{"compound": "2H-SiC", "space_group": "P63mc", "method": "PBEsol", "Debye characteristic temperature from elastic data [K]": 1141, "observed": "SiC (3C, F-43m): Debye temperature 1200 K (300 K)"}